DFT results

[DFT (r2SCAN)] half-Heusler GdPtBi, antimony atom occupying a bismuth lattice site, 1 in every 8 substituted: net spin magnetisation per cell = 56.07 μB, maximum site-projected spin moment = 6.819 μB
[DFT-PBEsol] calcium metavanadate (space group C2/m), molybdenum atom occupying a vanadium lattice site, 25% Mo substitution: net spin magnetisation per cell = 1 μB, maximum site-projected spin moment = 0.182 μB
[revTPSS] Al3 O6 V1 (space group R3), cadmium atom occupying a vanadium lattice site, 1 in every 4 substituted: net spin magnetisation per cell = 5 μB, maximum site-projected spin moment = 1.552 μB
[DFT-PBE] VW2NbS8 (space group Pmm2), neutral S vacancy (site 4 of 4), 24-atom cell (remark: doubtful): net spin magnetisation per cell = 0.000 μB
[hybrid DFT (HSE06)] hafnium disulfide (space group P6_3mc), neutral sulfur vacancy (site 1 of 2), 24 atoms/cell: net spin magnetisation per cell = 0.000 μB, maximum site-projected spin moment = 0.035 μB
[r²SCAN+rVV10] silicon diselenide (space group C2/c), iron atom occupying a silicon lattice site, 1 in every 12 substituted: net spin magnetisation per cell = 4 μB, maximum site-projected spin moment = 3.263 μB
[PBEsol+D3(BJ)] phenacite-type germanium nitride, aluminum atom occupying a germanium lattice site, 1 in every 12 substituted (remark: doubtful): net spin magnetisation per cell = 0.002 μB, maximum site-projected spin moment = 0.000 μB
[DFT (r2SCAN)] ordered Sn1.5GeSi0.5N4 (space group Pm), neutral tin vacancy (site 1 of 3), 28 atoms/cell: net spin magnetisation per cell = 4 μB, maximum site-projected spin moment = 0.674 μB
[hybrid DFT (HSE06)] CuPt-ordered Ga2PAs (space group R3m), Si substituting for Ga (next to 1 As and 3 P), 25% Si (remark: doubtful): net spin magnetisation per cell = 0.250 μB, maximum site-projected spin moment = 0.058 μB
[DFT-PBEsol] AlF3 (space group Cmcm), neutral Al vacancy (site 1 of 2), 24-atom cell: net spin magnetisation per cell = 3 μB, maximum site-projected spin moment = 0.394 μB
[DFT-PBEsol] O3-type sodium chromium disulfide (space group R-3m), neutral sulfur vacancy, 28 atoms/cell: net spin magnetisation per cell = 21 μB, maximum site-projected spin moment = 2.755 μB
[DFT (r2SCAN)] rock-salt barium sulfide (space group Fm-3m), lanthanum atom occupying a barium lattice site, 25% La substitution (remark: doubtful): net spin magnetisation per cell = 0.249 μB, maximum site-projected spin moment = 0.079 μB
[LDA+U] Cu1 F6 Sn1 (space group P-1), indium atom occupying a tin lattice site, 1 in every 4 substituted: net spin magnetisation per cell = 5 μB, maximum site-projected spin moment = 0.918 μB
[DFT-PBE] SbNiO3 (space group R3), neutral Sb vacancy (site 2 of 2), 40-atom cell (remark: doubtful): net spin magnetisation per cell = 0.398 μB, maximum site-projected spin moment = 1.453 μB
[DFT-PBE] In2AlAs3 (space group Cm), neutral In vacancy, 30-atom cell (remark: doubtful: the moment doesn't fit the electron count, so bands are partly filled on this k-mesh): net spin magnetisation per cell = 1.173 μB, maximum site-projected spin moment = 0.159 μB
[r²SCAN+D3(BJ)-ATM] Sr2MgWO6 (space group I4/m), neutral Mg vacancy, 40-atom cell: net spin magnetisation per cell = 2 μB, maximum site-projected spin moment = 0.187 μB
[DFT (r2SCAN)] Be8SbTe7 (space group Fmm2), close pair: net spin magnetisation per cell = 0.004 μB, maximum site-projected spin moment = 0.000 μB
[DFT-PBE] ordered Mg0.5Zn0.5O (space group P3m1), neutral zinc vacancy, +2% biaxial strain in the (0001) plane, 36-atom supercell: net spin magnetisation per cell = 2 μB, maximum site-projected spin moment = 0.294 μB
[DFT-PBEsol] manganese(II) metaphosphate (space group P-31m), nitrogen atom occupying an oxygen lattice site, 1 in every 18 substituted: net spin magnetisation per cell = 14 μB, maximum site-projected spin moment = 4.454 μB
[DFT-PBEsol] ordered Mg0.5Cd0.5Se0.25Te0.75 (space group C2), antimony atom occupying a tellurium lattice site (site 1 of 2), 5.56% Sb substitution: net spin magnetisation per cell = 1 μB, maximum site-projected spin moment = 0.201 μB
[r²SCAN+rVV10] boron nitride (space group P-6m2), silicon atom occupying a nitrogen lattice site (site 1 of 2), 1 in every 24 substituted: net spin magnetisation per cell = 1 μB, maximum site-projected spin moment = 0.135 μB
[DFT-PBE] ordered Li3OCl0.5Br0.5 (space group P4/mmm), neutral lithium vacancy (10-fold site), 30 atoms/cell: net spin magnetisation per cell = 0.977 μB, maximum site-projected spin moment = 0.260 μB
[DFT-PBEsol] rhombohedral bismuth ferrite, neutral bismuth vacancy, 40 atoms/cell: net spin magnetisation per cell = 1 μB, maximum site-projected spin moment = 3.348 μB
[DFT (r2SCAN)] ordered Sn0.5Si0.375Ge0.125O2 (space group Imm2), neutral tin vacancy (site 3 of 4), 24 atoms/cell: net spin magnetisation per cell = 4 μB, maximum site-projected spin moment = 0.525 μB
[DFT (r2SCAN)] ordered Mg0.6Zn0.4O (space group C2/m), neutral zinc vacancy, 30 atoms/cell: net spin magnetisation per cell = 2 μB, maximum site-projected spin moment = 0.238 μB
[vdW-DF-C09] Ge1 N4 Si2 (space group Pm), carbon atom occupying a nitrogen lattice site (site 5 of 8), 1 in every 16 substituted: net spin magnetisation per cell = 1 μB, maximum site-projected spin moment = 0.701 μB
[DFT (r2SCAN)] ilmenite-type magnesium metastannate (space group R-3), aluminum atom occupying a tin lattice site, 12.5% Al substitution: net spin magnetisation per cell = 1 μB, maximum site-projected spin moment = 0.148 μB
[RPBE] cubic perovskite potassium tantalate, neutral tantalum vacancy, 35 atoms/cell: net spin magnetisation per cell = 5 μB, maximum site-projected spin moment = 0.492 μB
[DFT-PBEsol] ordered Ga0.75Al0.25N (space group P3m1), neutral aluminum self-interstitial, 32 atoms/cell (remark: doubtful): net spin magnetisation per cell = 0.072 μB, maximum site-projected spin moment = 0.002 μB
[DFT-PBE] Al2O3 (space group R-3), neutral Al vacancy (site 1 of 3), 40-atom cell: net spin magnetisation per cell = 3 μB, maximum site-projected spin moment = 0.282 μB
[rSCAN] ordered In1.5Al0.5O3 (space group R3), mercury atom occupying an indium lattice site (site 3 of 3), 1 in every 12 substituted: net spin magnetisation per cell = 1 μB, maximum site-projected spin moment = 0.113 μB
[DFT (LDA)] B1 N2 Sb1 (space group P-3m1), neutral antimony vacancy, 32 atoms/cell (remark: doubtful: the moment doesn't fit the electron count, so bands are partly filled on this k-mesh): net spin magnetisation per cell = 2.875 μB, maximum site-projected spin moment = 0.930 μB